Simulation summary

[DFT-PBE] Cd3ZnTe2Se2 (Cmm2), +1% biaxial strain in the (010) plane, other dimensions held: mean electron mass = 0.05 m_e
[DFT-PBE] Al₂Se₃ (No. 167): mean electron mass = 0.10 m_e
[DFT-PBEsol] MgTiO3 (Pm-3m): mean electron mass = 0.31 m_e
[DFT (LDA)] As₄Ba₃Sn₂ (No. 14): mean electron mass = 0.54 m_e
[DFT-PBEsol] Ba₃HfO₉Ti₂ (No. 38): mean electron mass = 0.81 m_e
[DFT-PBEsol] ordered Ga₀.₇₅Al₀.₂₅As (No. 160), uniaxially strained by +3% along [11̄00]: mean electron mass = 0.03 m_e
[DFT-r2SCAN] Ba₂O₆SnTi (No. 123): mean electron mass = 0.39 m_e
[DFT-PBE] TiSiO4 (F-43m): mean electron mass = 3.89 m_e
[SCAN] ordered W₀.₅Mo₀.₅Se₂, sheet, in-plane strain: -1%, biaxial (remark: doubtful): mean electron mass = 0.49 m_e
[DFT-PBEsol] O₂Ti (No. 136), lattice parameters set to GeO₂ values: mean electron mass = 0.75 m_e; vs lab value: unstrained O2Ti (anatase, I41/amd): electron mass 1 m_e (smallest effective mass, slightly oxygen-deficient)
[DFT-PBE] AlGaO₃ (No. 161), (0001) plane strained biaxially by +3.6%: mean electron mass = 0.28 m_e
[DFT-PBE] RbAlO2 (Pna21): mean electron mass = 0.39 m_e
[DFT-PBEsol] GeSi3O8 (P2/m): mean electron mass = 0.48 m_e
[DFT-PBE] Mo₂S₄Se₂W (No. 156), uniaxially strained by +0.75% along [11̄00]: mean electron mass = 0.62 m_e
[DFT-PBE] 2H-Se₂W, (0001) plane strained biaxially by -0.75%: mean electron mass = 0.46 m_e
[DFT-PBEsol] AsBPSc (No. 160) (remark: doubtful: the gap is so narrow that the bands may be inverted): mean electron mass = 0.49 m_e